Task: estimate the transition-state theory on r2SCAN+rVV10 result for the reaction HfCp(NMe2)3 → C11H22HfN3* + H* (by C-H scission; HfCp(NMe2)3 = (cyclopentadienyl)tris(dimethylamido)hafnium) at a full inhibitor layer of hexanethiol (bound by HexSH → C6H13S* + ½ H2; 5.7 per nm²), less one molecule per cell, on bare Ru(0001) (1.57 nm² cell, gas at 10 Pa) (remark: not checked against measurements; from a constrained structure, not a true saddle; the final products' energy is unknown; with estimated vibrations).
Answer: common logarithm of the net per-site reaction rate in s⁻¹ at 150 °C, competition from other reactions ignored -54.0, common logarithm of the net per-site reaction rate in s⁻¹ at 250 °C, competition from other reactions ignored -45.1 and common logarithm of the net per-site reaction rate in s⁻¹ at 350 °C, competition from other reactions ignored -38.9

Task: estimate the transition-state theory on HSE06-D3(BJ)//r2SCAN+rVV10 result for the reaction [C4H9O3P]H* + Hf(OtBu)4 → [C4H9O3P]Hf(OtBu)3* + tBuOH (Hf(OtBu)4 = tetrakis(tert-butoxo)hafnium) at a full inhibitor layer of butylphosphonic acid (bound by BuPO3H2 + OH* → PC4H10O3* + H2O; 3.4 per nm²) on a-SiO₂ (4.1 OH/nm²) (1.45 nm² slab cell, gas phase at 10 Pa) (remark: not checked against measurements; a chelated product may be lower; crowded by its periodic images; from a constrained structure, not a true saddle; one patch of a glass that a learned potential made; the slab has a lower form; the top may be a constrained point on the way into the layer; with estimated vibrations).
Answer: common logarithm of the net per-site reaction rate in s⁻¹ at 150 °C, competition from other reactions ignored -6.1, common logarithm of the net per-site reaction rate in s⁻¹ at 250 °C, competition from other reactions ignored -6.5 and common logarithm of the net per-site reaction rate in s⁻¹ at 350 °C, competition from other reactions ignored -6.8

Task: estimate the transition-state theory on r2SCAN+rVV10 result for the reaction Hf(OtBu)4 → Hf(OtBu)3* + OtBu* (Hf(OtBu)4 = tetrakis(tert-butoxo)hafnium) at a full inhibitor layer of butylphosphonic acid (bound by BuPO3H2 → PC4H10O3* + ½ H2; 5.4 per nm²) on clean (110) surface of tungsten (1.48 nm² slab cell, gas phase at 10 Pa) (remark: not checked against measurements; a structure isn't fully relaxed; a surface atom is drawn up, over an unknown barrier; from a constrained structure, not a true saddle; the final products' energy is unknown; the top may be a constrained point on the way into the layer; with estimated vibrations).
Answer: common logarithm of the net per-site reaction rate in s⁻¹ at 150 °C, competition from other reactions ignored -112.7, common logarithm of the net per-site reaction rate in s⁻¹ at 250 °C, competition from other reactions ignored -92.5 and common logarithm of the net per-site reaction rate in s⁻¹ at 350 °C, competition from other reactions ignored -78.8

Q: What does transition-state theory on optB88-vdW//r2SCAN+rVV10 give for the reaction MoO2Br2 → MoO2Br* + Br* at a full inhibitor layer of (dimethylamino)trimethylsilane (bound by SiMe3(NMe2) → SiC5H14N* + ½ H2; 2.0 per nm²) on clean (110) surface of molybdenum (1.54 nm² slab cell, gas phase at 10 Pa) (remark: not checked against measurements; its electronic state is in doubt; other bonds change too; the inhibitors move aside, over an unknown barrier; the product can fall back, so it assumes a further step that takes 1 s; with estimated vibrations)?
A: The common logarithm of the net per-site reaction rate in s⁻¹ at 250 °C, competition from other reactions ignored is -0.2, the common logarithm of the net per-site reaction rate in s⁻¹ at 400 °C, competition from other reactions ignored is -0.1 and the common logarithm of the net per-site reaction rate in s⁻¹ at 550 °C, competition from other reactions ignored is -0.1.

Q: What does transition-state theory on ωB97M-V//r2SCAN+rVV10 give for the reaction [C4H9S]* + Hf(MeCp)2Me2 → Me* + [C4H9S]Hf(MeCp)2Me (Hf(MeCp)2Me2 = dimethylbis(methylcyclopentadienyl)hafnium) at a full inhibitor layer of butanethiol (bound by BuSH + OH* → C4H9S* + H2O; 3.3 per nm²), less one molecule per cell, on amorphous HfO2 with 6.7 OH per nm² (1.19 nm² cell, gas at 10 Pa) (remark: not checked against measurements; one patch of a glass that a learned potential made; with estimated vibrations)?
A: The common logarithm of the net per-site reaction rate in s⁻¹ at 150 °C, competition from other reactions ignored is -15.1, the common logarithm of the net per-site reaction rate in s⁻¹ at 250 °C, competition from other reactions ignored is -11.4 and the common logarithm of the net per-site reaction rate in s⁻¹ at 350 °C, competition from other reactions ignored is -8.9.

Q: What does transition-state theory on optB88-vdW//r2SCAN+rVV10 give for the reaction [C2H3O2]* + Ru(tmm)(CO)3 → [C2H3O2]Ru(tmm)(CO)2* + CO (Ru(tmm)(CO)3 = tricarbonyl(trimethylenemethane)ruthenium) at a full inhibitor layer of acetic acid (bound by AcOH + NH2* → C2H3O2* + NH3; 4.3 per nm²), less one molecule per cell, on amorphous Si3N4 with 4.3 NH2 and 4.3 NH per nm² (1.16 nm² cell, gas at 10 Pa) (remark: not checked against measurements; an unconfirmed saddle; its edge-sharing tetrahedra may be unusually reactive; one patch of a glass that a learned potential made; the slab has a lower form; with estimated vibrations)?
A: The common logarithm of the net per-site reaction rate in s⁻¹ at 150 °C, competition from other reactions ignored is -10.6, the common logarithm of the net per-site reaction rate in s⁻¹ at 250 °C, competition from other reactions ignored is -8.6 and the common logarithm of the net per-site reaction rate in s⁻¹ at 350 °C, competition from other reactions ignored is -7.2.

Q: What does transition-state theory on rev-vdW-DF2//r2SCAN+rVV10 give for the reaction O-H* + MoF6 → O-MoF5* + HF at a full inhibitor layer of bis(dimethylamino)dimethylsilane (bound by SiMe2(NMe2)2 + H* → SiC4H12N* + C2H7N; 1.8 per nm²), less one molecule per cell, on a-Al₂O₃ (7.2 OH/nm²) (1.11 nm² slab cell, gas phase at 10 Pa) (remark: not checked against measurements; one patch of a glass that a learned potential made; the slab has a lower form; with estimated vibrations)?
A: The common logarithm of the net per-site reaction rate in s⁻¹ at 250 °C, competition from other reactions ignored is 2.4, the common logarithm of the net per-site reaction rate in s⁻¹ at 400 °C, competition from other reactions ignored is 1.6 and the common logarithm of the net per-site reaction rate in s⁻¹ at 550 °C, competition from other reactions ignored is 1.2.

Q: What does transition-state theory on optB88-vdW//r2SCAN+rVV10 give for the reaction Ru(EtCp)2 → C14H17Ru* + H* (by C-H scission; Ru(EtCp)2 = bis(ethylcyclopentadienyl)ruthenium) at a full inhibitor layer of butanethiol (bound by BuSH → C4H9S* + ½ H2; 6.1 per nm²) on clean (111) surface of copper (1.48 nm² slab cell, gas phase at 10 Pa) (remark: not checked against measurements; a surface atom is drawn up, over an unknown barrier; from a constrained structure, not a true saddle; the final products' energy is unknown; with estimated vibrations)?
A: The common logarithm of the net per-site reaction rate in s⁻¹ at 150 °C, competition from other reactions ignored is -29.5, the common logarithm of the net per-site reaction rate in s⁻¹ at 250 °C, competition from other reactions ignored is -24.0 and the common logarithm of the net per-site reaction rate in s⁻¹ at 350 °C, competition from other reactions ignored is -20.2.